DFT results

Q: What does hybrid DFT (HSE06) give for a Sb dopant on a Be site in wurtzite beryllium oxide (space group P6_3mc, no. 186) (site fraction 1/24) (remark: doubtful: it includes the strain energy of another functional's geometry)?
A: The substitutional energy is 12.24 eV.

Task: estimate the HSEsol result for the (10-11) surface plane of Cr2Pd2C (space group R-3m, no. 166) (d_slab = 7.2 Å) (remark: doubtful: it includes the strain energy of another functional's geometry).
Answer: surface energy σ 0.65 J/m²

Q: What does PET-OMat-S (machine-learned potential) give for Sr2Sn2ZnCdSb4 (space group Cm)?
A: The v_t (polycrystal) is 1.744 km s⁻¹ and the Debye temperature from elastic constants is 184.6 K.

Q: What does r2SCAN+SOC give for the (110) surface of TiSnS3Se (space group Imm2) (15.1 Å film)?
A: The calculated minimum vertical band gap is 0.697 eV.